Simulation summary

Our DFT code (PBEsol) gives MoS2: monolayer MoS2 with 2 Ni and 1 Re added, and 1 Mo and 1 S removed, structure 61b495 an E − E_start of -0.35 eV. Our DFT code (PBEsol) gives Si: silicon with 3 As added and 4 Si removed, in charge state +1, structure 29732a an E − E_start of 0.00 eV. r²SCAN gives α-quartz SiO2 [P3221] a theoretical density of 2.63 g cm⁻³, a ΔE vs. competing phases of -390 meV/atom and an E_coh of 6.47 eV per atom. Experiment gives it a density of 2.7 g/cm³ (quartz, 298 K) and a cohesive energy of 1851 kJ/mol (quartz, 0 K). r2SCAN+rVV10 gives boron dihydride(100) [I4_1, No. 80] an IP of 6.79 eV. VASP (PBE) gives Cu on Pd(100) at −2% strain, at 450 K and 0.5 ML/s an energy barrier for adatom migration on a terrace of 0.631 eV, an activation barrier for downward interlayer transport of 0.490 eV, a base-10 logarithm of the areal density of islands in cm⁻² of 12.27, a bare seed fraction at 1 ML of 0.698 % and a fraction of atoms incorporated into the seed layer by exchange of 0.1 %. r²SCAN gives ScNi2Al(110) [Fm-3m, No. 225] (without spin polarization) a surface energy γ of 1.62 J/m². r²SCAN gives L21 Cu2MnIn a maximum local magnetic moment of 3.98 μB, a net magnetization of 0.80 T, a magnitude of the spin polarization at the Fermi level of 23 % and a magnetic energy difference ΔE = E_other − E_FM (lowest-energy other order) of 54 meV per magnetic atom. In experiments on it, the saturation magnetisation is 0.77 T (0 K). VASP (RPBE) gives Pt/Rh/Ir(111) under +1.5% strain a d-band centre (ε_d) of -2.21 eV, a lowest second-layer exchange energy of 0.41 eV, an upward shift of OH from the scaling line of 0.14 eV and an overpotential η of oxygen reduction of 0.524 V.